{"compound": "orthorhombic LiMgIrO4", "space_group": "No. 74", "method": "r²SCAN", "net magnetization [μB per atom]": 0.00}
{"compound": "cubic NaCu3HfS4", "space_group": "No. 215", "method": "r²SCAN", "net magnetization [μB per atom]": 0.00}
{"compound": "Ge4TeSe3", "space_group": "P3m1", "method": "r2SCAN+D4", "atomic volume [Å^3/atom]": 25.1}
{"compound": "cubic Ra2TiTaO6", "space_group": "No. 225", "method": "r²SCAN", "ρ [g/cm^3]": 9.29, "ΔE vs. competing phases [meV/atom]": -13, "cohesive energy [eV/atom]": 6.47, "density of states at the Fermi level [per eV per atom]": 0.22}